DFT results

reaction Ru(EtCp)(dmpd)* → Ru(dmpd)* + (EtCp)* on Ru(0001) precovered with 1.3 dmpd per nm², 1.59 nm² cell, dmpd: 2,4-dimethylpentadienyl by rev-vdW-DF2 (remark: this method missed its lab check on clean surfaces' barriers; the path may rise further; a lower path may have been missed; only an estimate, as no saddle converged) => forward activation barrier from the adsorbed reactant 2.12 eV, apparent activation energy relative to the gas-phase reactant 0.95 eV
reaction Pt(CH3)2(CO)2* → Pt(CH3)(CO)2* + CH3* on Si-terminated PtSi(011) (axes b < a < c) precovered with 5.7 Cl per nm², cell cross-section 1.58 nm^2 by rev-vdW-DF2 (remark: this method missed its lab check on clean surfaces' barriers; the surface itself rearranges) => forward activation barrier from the adsorbed reactant 1.81 eV
reaction Co(Me-amd)2* → Co(CH3NC(CH2)NCH3)(Me-amd)* + H* on Si-terminated CoSi2(111) precovered with 6.1 Co per nm², 1.49 nm² cell, Me-amd: N,N'-dimethylacetamidinate by optB88-vdW//rev-vdW-DF2 (remark: the same calculation in rev-vdW-DF2 missed its lab check on clean surfaces' barriers; the program warned about an electronic state) => forward activation barrier from the adsorbed reactant 0.61 eV, apparent activation energy relative to the gas-phase reactant -3.53 eV
elementary step Al(Me-amd)(CH3)* → Al(CH3)* + Me-amd* on the Al-terminated NiAl(100) surface, Me-amd: N,N'-dimethylacetamidinate by r²SCAN+rVV10//rev-vdW-DF2 (remark: the same calculation in rev-vdW-DF2 missed its lab check) => forward activation barrier from the adsorbed reactant 0.78 eV
dissociative step Si2Cl6* → 2 SiCl3* on the Si-terminated TaSi2(10-12) slab precovered to 7.9 Cl nm⁻², cell cross-section 1.53 nm^2 by rev-vdW-DF2 (remark: this method missed its lab check on clean surfaces' barriers; the surface itself rearranges; the layer rearranges into a lower form than its reference; an adsorbed state may be short-lived; the barrier may be too high, as the path starts above the reactants' lowest state; counts from the reactant's rearranged layer; the top may be too high, as its layer is in a higher form than the reactant's; may include a further rebuilding of the surface; DFT didn't follow the whole path) => forward activation barrier from the adsorbed reactant 2.65 eV
the reaction Ir(cod)(Cp)* → Ir(cyclo[CCHCHCHCH])(cod)* + H* on Ir(211) precovered with 1.6 (Cp) per nm², 1.82 nm² cell, cod: 1,5-cyclooctadiene by optB88-vdW//rev-vdW-DF2 (remark: the same calculation in rev-vdW-DF2 missed its lab check on clean surfaces' barriers; an adsorbate's ring lies on the surface, and has nearly left its metal; the barrier may be far too high, as the path may not begin at the reactant's lowest pose) => forward activation barrier from the adsorbed reactant 1.02 eV
SiH3N(CH3)2* → N(CH3)2* + SiH3* on the (111) face of NiSi, Ni/Si-terminated, with 1.9 Cp nm⁻² preadsorbed, cell cross-section 1.54 nm^2 by RPBE//rev-vdW-DF2 (remark: an adsorbed state may be short-lived; a lower path, on which other bonds change too, may exist; the reactant is unbound in this method, so this means little) => forward activation barrier from the adsorbed reactant 0.57 eV
dissociation of adsorbed Pt(CH2CHCH2)2 into adsorbed Pt(CH2CHCH2)(CH2CHCH) and H on Pt(111) by optB88-vdW//rev-vdW-DF2 (remark: the same calculation in rev-vdW-DF2 missed its lab check) => forward activation barrier from the adsorbed reactant 1.03 eV, apparent activation energy relative to the gas-phase reactant -2.27 eV
conversion of molecularly adsorbed H2 to 2 surface-bound H atoms on Si-terminated WSi2(112) (tetragonal phase, preadsorbed H areal density 9.6 nm⁻²), cell cross-section 1.24 nm^2 by r²SCAN+rVV10//rev-vdW-DF2 (remark: the same calculation in rev-vdW-DF2 missed its lab check on clean surfaces' barriers) => forward activation barrier from the adsorbed reactant 1.41 eV, apparent activation energy relative to the gas-phase reactant 1.34 eV, TS energy shift, covered minus clean surface, gas-referenced 0.79 eV
reaction Zr(MeCp)2* → Zr(cyclo[C(CH2)CHCHCHCH])(MeCp)* + H* on Al-terminated D023-ZrAl3(110) by optB88-vdW//rev-vdW-DF2 (remark: the same calculation in rev-vdW-DF2 missed its lab check) => forward activation barrier from the adsorbed reactant 1.28 eV
CHNC(CH3)NCH(a) → CHNC(CH3)NC(a) + H(a) on RuAl(110)-Al/Ru by r²SCAN+rVV10//rev-vdW-DF2 (remark: the same calculation in rev-vdW-DF2 missed its lab check; the slab's lower magnetic state isn't used) => forward activation barrier from the adsorbed reactant 0.34 eV
the reaction HfH(cyclo[CCHCHCHCH])(NH)* → Hf(cyclo[CCHCHCHCH])(NH)* + H* on Hf/N-terminated HfN(100) by r²SCAN+rVV10//rev-vdW-DF2 (remark: the same calculation in rev-vdW-DF2 missed its lab check) => forward activation barrier from the adsorbed reactant 1.23 eV